Computed values

Compound	Space group	Case	Method	Remark	Result
non-crystalline In–Ga–Zn oxide with [In]:[Ga]:[Zn] = 2:1:1	-	In atom (bonded to 5 O; 3.49 Å from the defect) at an O vacancy holding one H (charge -1; as H on metal; the missing O was bonded to 2 Ga and 1 Zn; nearest metals Ga at 1.7 Å, Ga at 1.9 Å, Zn at 2.4 Å, Ga at 2.6 Å and Ga at 3.7 Å)	LAK on r²SCAN geometries	such values missed their lab check, which had only other elements; a learned potential made the glass; the structure isn't a minimum in HSE06; metals trap two of the electrons, and in HSE06 such forms are almost never as stable as charge +1	C_Q(¹¹⁵In) -331 MHz
single In dopant replacing a host atom 4.6 Å under the Nb(110) surface	-	-	rev-vdW-DF2	this method missed its lab check on pure metals	substitution energy of In for Nb (In referenced to gas-phase InH3 minus 3/2 H2, Nb to solid Nb) -2.26 eV
BN	F-43m	Mg on B's site	HSE06	not checked against measurements	zero-phonon line for electron capture in charge state 0 4.97 eV; structural relaxation energy after a defect of charge 0 captures an electron 0.43 eV; average vibrational quantum for electron capture by a centre of charge 0 138 meV; lower bound on the Huang–Rhys factor S for electron capture in charge state 0 3.1; classical electron capture barrier ΔE_b (initial charge 0) 12.09 eV; emission peak energy for radiative electron capture in charge state 0 4.54 eV
α-cristobalite SiO2(101) with 4.9 single silanols per nm²	-	cell's unreacted O-H bonds (4, held in place) around the step O-H* + SiMe2(NMe2)2 → O-SiMe(NMe2)2* + CH4, 1.6 nm² cell	PBEsol Born charges	not checked against measurements; rough, from few k-points	total IR intensity of their stretching modes before the reaction step (electric field normal to the surface) 24 km/mol
reaction WH6(g) + e⁻ → WH5(g) + H⁻(g)	-	-	PBE0-D3(BJ)//ωB97X-D3(BJ)	not checked against measurements	0 K thermochemical threshold energy 2.09 eV
amorphous gallium-zinc oxide (5:1 Ga:Zn)	-	O atom (bonded to 2 Ga and 1 Zn; 3.57 Å from the defect) at an O vacancy holding two H (charge 0; as two H on metals; the missing O was bonded to 2 Ga and 2 Zn; nearest metals Zn at 1.8 Å, Ga at 2.0 Å, Ga at 2.1 Å, Zn at 2.3 Å and Ga at 3.3 Å)	HSE06 on r²SCAN geometries	such values missed their lab check; a learned potential made the glass	oxygen-17 quadrupolar coupling C_Q 5.31 MHz
reaction Ir(Me-amd)(CO)2(g) + SiH3CH3(g) → IrSi(s) + 3/2 CH3CHNCH3(g) + 1/2 CH2NH(g) + 2 CO(g) + 3/2 H2(g)	-	Me-amd: N,N'-dimethylacetamidinate	r²SCAN+rVV10//rev-vdW-DF2	this method missed its lab check, putting depositions too far uphill	electronic energy change of the reaction, ΔE 1.12 eV; Δ_rG at 200 °C, p_i = 1 bar for every gas -1.29 eV; Δ_rG at 300 °C, p_i = 1 bar for every gas -1.74 eV; Δ_rG at 400 °C, p_i = 1 bar for every gas -2.19 eV
non-crystalline In–Ga–Zn oxide with [In]:[Ga]:[Zn] = 2:1:3	-	O atom (of a hydroxyl; neighbours Zn at 2.03 Å (which has 4 O), In at 2.16 Å (5 O), In at 2.41 Å (6 O); H at 1.019 Å; 1.02 Å from the defect) at interstitial H (charge +1; as a hydroxyl; nearest metals Zn at 2.4 Å, Zn at 2.4 Å, In at 2.7 Å, In at 2.8 Å and In at 2.8 Å)	r2SCAN	such values missed their lab check; a learned potential made the glass	oxygen-17 quadrupolar coupling C_Q 4.10 MHz; quadrupole asymmetry parameter η 0.65
underdense amorphous InGaZnO4 of density 4.75 g/cm³	-	O atom (of a hydroxyl; neighbours In at 2.18 Å (which has 5 O), In at 2.20 Å (6 O); H at 0.970 Å; 0.97 Å from the defect) at interstitial H (charge +1; as a hydroxyl; nearest metals In at 2.6 Å, In at 2.6 Å, Ga at 2.8 Å, Zn at 3.4 Å and In at 3.5 Å)	r2SCAN	such values missed their lab check; a learned potential made the glass	oxygen-17 quadrupolar coupling C_Q -6.50 MHz; quadrupole asymmetry parameter η 0.45
wurtzite zinc oxide	-	magnesium interstitial	r2SCAN	-	nearest-neighbour Mg–O distance, charge state +2 1.93 Å
atomic O adsorbed on GaN(0001), with three Cl for every four top Ga atoms	-	coverage 0.95 per nm²	ωB97M-V//r²SCAN+rVV10	not checked against measurements; the slab has an unscreened polarization field; a bond of the surface opens	adsorption energy E_ads (negative = exothermic) -2.41 eV; energy of adsorption from half an isolated O2 molecule 0.27 eV
non-crystalline In–Ga–Zn oxide with [In]:[Ga]:[Zn] = 3:1:1	-	O atom (bonded to 1 In, 2 Ga and 1 Zn; 3.68 Å from the defect) at an O vacancy holding one H (charge -1; as H on metal; the missing O was bonded to 2 In and 1 Zn; nearest metals In at 1.6 Å, In at 2.1 Å, In at 2.2 Å, Zn at 2.6 Å and Zn at 3.1 Å)	HSE06 on r²SCAN geometries	such values missed their lab check; a learned potential made the glass; it may ionize in a larger cell; metals trap two of the electrons, and in HSE06 such forms are almost never as stable as charge +1	oxygen-17 quadrupolar coupling C_Q -2.52 MHz
AlN(10-10), with one F on each top Al and one H on each top N, after replacing 1.1 N per nm² by 3 F each	-	reaction N(surface) + 3 HF(g) → 3 F(surface) + NH3(g), 0.93 nm² cell	rev-vdW-DF2//r²SCAN+rVV10	not checked against measurements; a rebuilt layer, which a real surface needn't reach	integral reaction energy at this coverage, averaged from zero coverage -2.10 eV
silver (Ag)	Fm-3m	r2SCAN structure	r²SCAN + Boltzmann transport with a constant relaxation time	this method missed its lab check on Hall coefficients for a constant mean free path	ordinary R_H at 295 K (low-field limit, negative if electron-like) -0.857 ×10⁻¹⁰ m³/C
Ga2O3 (amorphous)	-	Ga atom (bonded to 4 O; 3.69 Å from the defect) (the lower in coupling of 2 such) at an O vacancy holding two H (charge +2; as one H on metal and a hydroxyl; the missing O was bonded to 4 Ga; nearest metals Ga at 1.8 Å, Ga at 2.1 Å, Ga at 2.2 Å, Ga at 2.4 Å and Ga at 3.3 Å)	LAK on r²SCAN geometries	such values missed their lab check; a learned potential made the glass	⁷¹Ga quadrupole coupling C_Q (eQV_zz/h) -19.0 MHz
non-crystalline In–Ga–Zn oxide with [In]:[Ga]:[Zn] = 10:1:1	-	In atom (neighbours O at 2.08, 2.10, 2.13, 2.14 and 2.42 Å; nearest metal In at 3.16 Å; 3.72 Å from the defect) at interstitial H (charge +1; as a hydroxyl; nearest metals In at 2.6 Å, In at 2.6 Å, In at 3.0 Å, In at 3.1 Å and In at 3.2 Å)	HSE06 ΔSCF on r²SCAN geometries	not checked against measurements; a learned potential made the glass; includes a lasting rearrangement of the glass; without the cell's charged background, about 0.2 eV higher per unit of positive charge	In 3d XPS binding energy shift vs. the mean over In atoms in the defect-free film 0.62 eV